Simulation summary

* In3GaSb4 (space group C2), Te_Sb center (site 1 of 2), substituted fraction x = 1/12: mBEEF electronic DOS in a window of about ±0.4 eV centered on the Fermi energy 0.417 states/eV per atom
* NbAuAl (space group P-6m2), (11-20) slab, slab thickness = 10.9 Å: r2SCAN electronic DOS in a window of about ±0.2 eV centered on the Fermi energy 0.572 states/eV per atom
* β-LiAlH4, (001) slab, slab thickness = 5.2 Å: HSE06 calculated smallest direct gap 5.545 eV
* Y2MnSe4 (space group I41/amd), Fe_Mn center, substituted fraction x = 1/4: PBEsol total spin moment ms of the cell 19.08 Bohr magnetons, max. atomic spin moment ms 4.262 Bohr magnetons